Y2SiS in No. 141, (001) slab, 11.3 Å thick layer; SevenNet-0 (machine-learned potential); surface energy: 0.71 J/m2
Y8FeGa2 in C2/m, (110) surface, 4.8 Å film; DFT (PBEsol); density of states within about 0.2 eV of the Fermi level: 1.058 states/eV per atom
ScIn2N3 in No. 164, (10-10) slab, 11.3 Å thick layer; DFT (LDA) (remark: doubtful: it includes the strain energy of another functional's geometry); surface energy: 2.70 J/m2
Heusler TaCo2Ga; SCAN; density of states within about 0.4 eV of the Fermi level: 0.236 states/eV per atom; spin polarisation near the Fermi level: 78.79 %; largest spin moment on one atom: 1.162 μB
Rb2Zn2OS2 in No. 12, neutral vacant rubidium site, periodic cell with 28 atoms; GAM; calculated widest gap near the Fermi level: 2.725 eV; calculated gap between filled and empty levels: 0.000 eV
MnIr5, (010) thin film, approximately 11 Å thick, with Co on the outermost Ir sites; DFT (r2SCAN); magnetic moment: 1.14 μB/atom
Ca2InBi5 in No. 139, neutral calcium on the indium site, 32-atom supercell, referenced to the pure elements; DFT (LDA) (remark: doubtful: it includes the strain energy of another functional's geometry); formation energy: -1.40 eV
Sc4CNSe2 in No. 10, neutral vacant carbon site, 32-atom supercell, referenced to the pure elements; DFT (r2SCAN); formation energy: 2.54 eV
BaMg6Al2 in No. 123, tin substitutional on magnesium (12-fold site), site fraction 1/48; PET-OMat-S (machine-learned potential); substitution energy: -0.61 eV
Ti2CoIn in No. 12; DFT (PBEsol); lowest optical phonon at the zone centre (negative if imaginary): 63.46 cm⁻¹
Bi4Ta2O11 in P-1; HISS; calculated widest gap near the Fermi level: 4.660 eV; calculated gap between filled and empty levels: 4.660 eV
Ta3Nb4N7 in No. 139, bismuth substitutional on niobium (site 1 of 2), 12.5% Bi doping; DFT (r2SCAN); lattice constant a: 3.039 Å; lattice constant c: 34.99 Å; mean distance from the doped site to its 6 nearest neighbours: 2.710 Å; change in volume per atom: 7.733 %
Al3PAs2 in No. 44; GFN1-xTB (tight binding); volume: 21.5 Å³/atom
Ca2GeTe3 in Immm; DFT (r2SCAN); shear modulus (Hill average): 27.96 GPa; Young's modulus (Hill average): 68.93 GPa; Poisson's ratio (Hill average): 0.233; longitudinal speed of sound in a polycrystal: 4.085 km/s; transverse speed of sound in a polycrystal: 2.412 km/s; elastic Debye temperature: 253.7 K
In7Sn2 in No. 162, neutral vacant indium site (next to 6 In and 6 Sn), periodic cell with 27 atoms; MS-PBEl; density of states within about 0.4 eV of the Fermi level: 0.475 states/eV per atom
Ag2SbS3 in Imm2; DFT (PBEsol); shear modulus (Hill average): 13.12 GPa; Young's modulus (Hill average): 36.00 GPa; Poisson's ratio (Hill average): 0.372; longitudinal speed of sound in a polycrystal: 3.526 km/s; transverse speed of sound in a polycrystal: 1.593 km/s; elastic Debye temperature: 187.5 K